Calculated properties

Calculations on O substituting for C in TaMo4CN4 (space group P3m1) (1 in 4) with SOGGA yield a density of states within about 0.4 eV of the Fermi level of 0.443 states/eV per atom.
Calculations on Mg3Y3PtCuAl (space group P3, #143) with HSE06 yield a density of states within about 0.4 eV of the Fermi level of 0.583 states/eV per atom.
Calculations on a (110)-oriented surface of ZrAuIn (space group F-43m, #216) (20.4 Å film) with HSE06 yield a calculated band gap of 0.00 eV.
With r2SCAN, we obtain for a neutral carbon-on-silicon antisite defect (CSi) (next to 1 C) in GeSi4C (space group Imm2, #44) (30-atom cell, from the pure elements) a formation energy of 1.55 eV.
Calculations on AlB2-type TiB2 (space group P6/mmm) with PBEsol+DMFT yield a largest lasting moment of a d shell in the paramagnet of 0.039 μB and a largest instantaneous moment of a d shell of 1.552 μB.
With HSE06, we obtain for the (001) surface of CoPt2 (space group I41/amd) (22.9 Å film) (remark: doubtful: it includes the strain energy of another functional's geometry) a surface energy of 2.19 J/m².
Calculations on tin substituting for antimony (SnSb) in Sc2SbSe (space group Pnma, #62) (1 in 8) with SG4 yield a density of states within about 0.4 eV of the Fermi level of 0.498 states/eV per atom.
With HSE06, we obtain for the (110) surface of CaAg2In (space group Fm-3m) (9.8 Å film) (remark: doubtful: it includes the strain energy of another functional's geometry) a surface energy of 0.66 J/m².
Calculations on lead substituting for aluminum (PbAl) (site 4 of 4) in Mo3Al8 (space group C2/m, #12) (1 in 24) with PBEsol yield a density of states within about 0.4 eV of the Fermi level of 0.221 states/eV per atom.
Calculations on Pd6CuGa (space group P4/mmm) with r²SCAN+SOC yield a density of states within about 0.4 eV of the Fermi level of 0.838 states/eV per atom.
Calculations on a neutral copper vacancy (VCu) in Ba2CuGeSi2 (space group Fmmm, #69) (24-atom cell, from the pure elements) with BEEF-vdW (remark: doubtful: it includes the strain energy of another functional's geometry) yield a formation energy of 1.00 eV.
Calculations on a (010)-oriented surface of Cu2ZnSnSeTe3 (space group Cm, #8) (8.5 Å film) with LDA yield a calculated band gap of 0.88 eV.
Calculations on NaAlSn2O6 (space group R3, #146) with SevenNet-0 (machine-learned potential) yield a bulk modulus of 142 GPa.
With r2SCAN, we obtain for a (010)-oriented surface of Ba2RuO2Se2 (space group C2/m, #12) (10.0 Å film) a largest spin moment on one atom of 1.312 μB.
Calculations on Pt substituting for Nb in C15 NbCo2 (space group Fd-3m) (1 in 8) with HSE06 yield a density of states within about 0.4 eV of the Fermi level of 0.457 states/eV per atom, a spin polarisation near the Fermi level of 8.88 %, a net spin moment of the cell of 35.17 μB and a largest spin moment on one atom of 2.253 μB.
Calculations on a (110)-oriented surface of Nb2VW (space group Fm-3m, #225) (6.7 Å film) with PBEsol yield a surface energy of 2.72 J/m².
Calculations on a (001)-oriented surface of Ca3VN3 (space group Cmcm, #63) (7.5 Å film) with MACE-MPA-0 (machine-learned potential) yield a surface energy of 0.67 J/m².
Calculations on a neutral carbon vacancy (VC) (next to 6 Ta) in Ta5WC6 (space group C2/m, #12) (36-atom cell) with HSE06 yield a density of states within about 0.4 eV of the Fermi level of 0.281 states/eV per atom.
With r2SCAN, we obtain for a neutral aluminum vacancy (VAl) (4-fold site) in ordered LaPd2Ga0.5Al1.5 (space group C222, #21) (30-atom cell) a mean outward shift of the defect site's first shell of neighbours of -0.024 Å and a largest shift of a host atom of 0.097 Å.
Calculations on cadmium substituting for zinc (CdZn) in ordered Hg0.75Zn0.25S (space group P-43m, #215) (1 in 4) with r2SCAN yield a substitution energy of 0.29 eV.
Calculations on a neutral sulfur vacancy (VS) (site 2 of 5) in Sn4PtS10 (space group P-3m1, #164) (45-atom cell, from the pure elements) with HSE06+D3(BJ) (remark: doubtful: it includes the strain energy of another functional's geometry) yield a formation energy of 2.11 eV.
Calculations on a neutral La vacancy (next to 2 Au and 5 Pt) in La4Pt3Au (space group Pmm2) (32-atom cell, from the pure elements) with PET-OMat-S (machine-learned potential) yield a formation energy of 2.79 eV.
Calculations on a neutral titanium vacancy (VTi) in TiTaC2 (space group P4/mmm, #123) (32-atom cell, from the pure elements) with rev-vdW-DF2 (remark: doubtful: it includes the strain energy of another functional's geometry) yield a formation energy of 6.56 eV.
Calculations on a neutral aluminum vacancy (VAl) (site 1 of 3) in Y2Pt3AuAl4 (space group P-4m2, #115) (30-atom cell) with PBEsol yield a density of states within about 0.4 eV of the Fermi level of 0.576 states/eV per atom.